hybrid DFT (HSE06) predicts that CaSr₂Sb₂ (P3̄m1, no. 164) has a calculated minimum vertical band gap of 1.167 eV and a mh* (harmonic average over directions) of 0.297 m_e.
DFT (LDA) gives CaCuPtSi2 (I-4m2) (+2.4% biaxial strain in the (001) plane) a DOS within ~0.2 eV of EF of 0.437 states/eV per atom.